compound, case, method, max. Ga restoring force [eV/Å], vertical distance risen by Ga at the point of strongest force [Å], emission angle with respect to the normal at the moment the gallium escapes the surface [degrees], in-plane Ek of the Ga recoil as it escapes the surface [eV], slab kinetic energy as the Ga atom clears the surface [eV], displacement of the most displaced slab atom as the gallium atom clears the surface [Å]
bare GaSb(110), "recoil ejection of Ga from the surface, kick along the outward normal to the Ga atom, which has 3 Ga-Sb bonds to the surface and lies 0.77 Å below the highest atom, 1.58 nm² cell at 0 K, one trajectory after a recoil of 5.505 eV", r2SCAN molecular dynamics, 2.02, 0.92, 6, 0.01, 0.17, 0.81